DFT results

Ba3HoRu2O9 (space group P63/mmc) by HSE06 (remark: 4f levels left out) → calculated bandgap energy 1.60 eV
Li₄CoTiO₆ (space group C2, no. 5) by r2SCAN+U → density-of-states mass of conduction electrons 4.6 m0, 300 K effective density of conduction-band states NC 2.5e+20 cm⁻³, E(next same-spin CB) − E(lowest CB) 0.20 eV, hole effective mass mp* 3.4 m0, mh* (DOS) 3.1 m0, effective density of states at the valence band edge at 300 K 1.4e+20 cm⁻³